Task: estimate the r²SCAN result for Cd4Hf3SnO12 (space group P-1) (+3% uniaxial strain along [001]).
Answer: median energy of the optical transitions 8.323 eV, energy relative to the unstrained cell 8.326 meV/atom and uniaxial stress, positive in tension 7.250 GPa

Task: estimate the PBEsol result for Mn2Co3Si (space group P63/mmc).
Answer: volume 11 Å³ per atom

Task: estimate the HSE06 result for KHBr2 (space group R-3m).
Answer: volume 37 Å³ per atom

Q: What does SevenNet-l3i5 (machine-learned potential) give for Ce2Co2TiGeH2 (space group P4mm)?
A: The elastic constant C44 is 19.57 GPa, the Poisson's ratio (Hill average) is 0.366, the longitudinal speed of sound in a polycrystal is 3.881 km/s, the transverse speed of sound in a polycrystal is 1.782 km/s and the elastic Debye temperature is 242.7 K.

Q: What does MS2 give for Rb2CaMgSb2 (space group P-4m2) (-0.5% uniaxial strain along [001])?
A: The computed smallest direct gap is 1.628 eV.

Task: estimate the PBEsol result for Sr2CdZnO2S2 (space group P3m1).
Answer: energy of formation -1.8 eV per atom

Q: What does r2SCANh give for InP (+6.75% shear strain between [001] and [110])?
A: The computed smallest direct gap is 1.284 eV, the energy relative to the unstrained cell is 17.58 meV/atom and the shear stress is 3.254 GPa.
In experiments on unstrained InP (cubic (-43m), F-43m), the band gap is 1.35 eV.

Task: estimate the HSE06 result for MnFe3PtNi (space group Pmm2) (at 7.5 GPa).
Answer: density of states within about 0.2 eV of the Fermi level 0.276 states/eV per atom, spin polarisation near the Fermi level -28.42 % and largest spin moment on one atom 3.657 μB

Q: What does GW (G0W0@HSE06) give for AgLiWO4 (space group I-4)?
A: The computed smallest direct gap is 5.798 eV.

Q: What does r²SCAN give for Ti4CoAu3 (space group P4/mmm)?
A: The energy of formation is -0.4 eV per atom.

Task: estimate the PBEsol result for RuNiGe2Si2 (space group R-3m).
Answer: volume 15 Å³ per atom

Task: estimate the HISS result for Ir2Co3PtAl2 (space group Pmmm) (-0.5% biaxial strain in the (001) plane).
Answer: net moment 0.9 μB per atom

Task: estimate the r²SCAN result for AuPb (space group P63/mmc) (on the lattice of AuSn).
Answer: elastic constant C13 96.62 GPa, elastic constant C33 170.7 GPa, elastic constant C44 40.22 GPa and Poisson's ratio (Hill average) 0.421

Task: estimate the SCAN result for HgSnAs (space group C2).
Answer: computed band gap 0.0 eV

Task: estimate the SG4 result for La4Zn2Mg (space group R-3m) (on the lattice of La4Zn2Al).
Answer: density of states within about 0.2 eV of the Fermi level 1.142 states/eV per atom

Task: estimate the TM result for IrNiPd4 (space group Amm2).
Answer: net moment 0.4 μB per atom

Task: estimate the HSE06 result for wolframite-type NiMoO4 (space group P2/c).
Answer: volume 11 Å³ per atom

Q: What does WC give for SrAg2SiTe4 (space group I222)?
A: The volume is 30 Å³ per atom.

Task: estimate the PBEsol result for MnPd2Ni6 (space group C2/m).
Answer: net moment 0.9 μB per atom

Task: estimate the Stillinger-Weber (force field) result for ordered Hg0.75Zn0.25S (space group Amm2) (Ima2 order).
Answer: energy relative to the P-43m order 5.061 meV/atom

Q: What does rigid-ion Morse (force field) give for MgGeO3 (space group R3) (-2.4% biaxial strain in the (0001) plane)?
A: The energy relative to the unstrained cell is 16.29 meV/atom and the mean in-plane stress, positive in tension is -11.60 GPa.

Task: estimate the PET-OMat-S (machine-learned potential) result for Co3Pd5 (space group P4/mmm).
Answer: energy of formation 0.0 eV per atom

Q: What does GAM give for Ca3SiO (space group Imma)?
A: The energy of formation is -1.0 eV per atom.

Q: What does PBEsol+DMFT give for CoPt4Cu3 (space group P3m1)?
A: The largest lasting moment of a d shell in the paramagnet is 1.604 μB, the largest instantaneous moment of a d shell is 1.927 μB and the mass enhancement of the quasiparticles is 2.751.

Q: What does r²SCAN give for BaPt3Cu2 (space group P6/mmm)?
A: The bulk modulus is 139 GPa.

Task: estimate the HSE12s result for Sb2Te3 (space group R-3m) (remark: doubtful).
Answer: density of states within about 0.2 eV of the Fermi level 0.222 states/eV per atom

Q: What does v2-sregTM give for PbS (space group I4/mmm)?
A: The computed band gap is 0.8 eV.
In experiments on PbS (phase not stated), the band gap is 0.41 eV (bulk crystal).

Q: What does PBEsol give for TiCoPtZn (space group F-43m) (remark: not the ground state)?
A: The energy of formation is -0.6 eV per atom.

Q: What does PBEsol+DMFT give for Ta7Co (space group Pm-3) (+1.5% biaxial strain in the (001) plane)?
A: The largest lasting moment of a d shell in the paramagnet is 0.211 μB, the largest instantaneous moment of a d shell is 1.559 μB and the mass enhancement of the quasiparticles is 1.068.

Q: What does HSE06+D3(BJ) give for C9H5F3MoO3 (space group P1) (at 4 GPa)?
A: The computed smallest direct gap is 4.242 eV.

Q: What does MACE-MPA-0 (machine-learned potential) give for Mo3Pt2Cu3 (space group R32)?
A: The energy of formation is 0.1 eV per atom.

Task: estimate the rVV10 result for CHN5Te3 (space group Cc).
Answer: bulk modulus 24 GPa